Zr6VBi2 (P-62m) / r²SCAN + SOC / MAE -0.18 meV per magnetic atom
orthorhombic Ce₃Ru₂Au₂Si₄ (Immm) / DFT (r2SCAN) / magnitude of CQ(Au) 510 MHz / highest ν_NQR(Au) 256 MHz